Computed values

a free-standing (010) film of 6 cation layers cut from polar orthorhombic (Pca21) ZrO2 (polar axis c, 2×1 cell, bare, doped with 1 Ge for Zr per 54 Å² cell, dopants in the outermost cation layer) was studied in r2SCAN+rVV10 (remark: this method missed its lab check), where its Ge segregation energy relative to the film center, negative when favorable equals -0.467 eV per Ge.